L10 FeNi, +1.5% axial strain along [001] at fixed cross-section / EAM (force field) / energy relative to the unstrained cell: 2.932 meV/atom / uniaxial stress, positive in tension: 5.852 GPa
Li8GeO6 in P63cm, ε_[1-100] = +1.5%, uniaxial / rigid-ion Morse (force field) / energy relative to the unstrained cell: 0.667 meV/atom / uniaxial stress, positive in tension: 1.438 GPa
Ni3PdSi4 in Pm, (100)-plane biaxial strain: +0.75% / GFN1-xTB (tight binding) (remark: doubtful: it relaxed to a cell whose proportions differ from the given one's by over 8%) / energy relative to the unstrained cell: 0.791 meV/atom / mean in-plane stress, positive in tension: 0.715 GPa
iron trigallide in P42/mnm, (001)-plane biaxial strain: -1% / PET-OMAD-S+D3(BJ) (machine-learned potential) / energy relative to the unstrained cell: 1.698 meV/atom / mean in-plane stress, positive in tension: -1.846 GPa
CaB2PtO6 in R-3, (10-10)-plane biaxial strain: +0.5% / SevenNet-l3i5 (machine-learned potential) / energy relative to the unstrained cell: 0.320 meV/atom / mean in-plane stress, positive in tension: 0.926 GPa
rock-salt barium monotelluride, ε_[001] = +3.6%, uniaxial / GGA-PBEsol / energy relative to the unstrained cell: 10.80 meV/atom / uniaxial stress, positive in tension: 2.180 GPa
Ga3InTe2Se2 in P3m1, (0001)-plane biaxial strain: -4.5% / PBE+D3(BJ) / energy relative to the unstrained cell: 33.67 meV/atom / mean in-plane stress, positive in tension: -4.575 GPa
NbCu2KSe4 in Ama2, -2.4% biaxial strain parallel to (001), zero out-of-plane strain / MACE-MPA-0 (machine-learned potential) / energy relative to the unstrained cell: 3.638 meV/atom / mean in-plane stress, positive in tension: -0.989 GPa